Calculated properties

Formula, Symmetry, Theory, Remark, E_f [eV/atom]
Bi4Mg2SrBa2, "C2/m, no. 12", rVV10, doubtful: it includes the strain energy of another functional's geometry, -0.72
Al3N2P, "P31m, no. 157", PET-OMat-S (machine-learned potential), -, -0.95
PdAuLaGe2, "I-4m2, no. 119", GGA-PBEsol, -, -0.78
RuZnGaAl, F-43m, optB88-vdW, -, -0.05
CoPdHfSi2, "I-4m2, no. 119", LAK, -, -0.47
CuScS2, "R3m, no. 160", r²SCAN, -, -1.49
HfBa2S2Se2, "I4/mmm, no. 139", SG4, -, -1.89
Ta2Hf2CN2, "Imm2, no. 44", LDA, -, -1.32
La2BaO2, "I4/mmm, no. 139", LDA, -, -2.40
CdMg5Te3Se3, "Pmm2, no. 25", HSE, -, -1.04
AuAg2In, I4/mmm, r²SCAN, -, -0.12
CoNi2Al3, P4/mmm, HSE, doubtful: it includes the strain energy of another functional's geometry, -0.64
AlK2H5, "P4/mmm, no. 123", HSE, -, -0.27
PtHgF6, R-3, GGA-PBEsol, -, -1.40
PbSi5C6, "C222, no. 21", PET-OMAD-S (machine-learned potential), -, 0.12
AuNbZr2, "P4/mmm, no. 123", r2SCAN-L, -, -0.26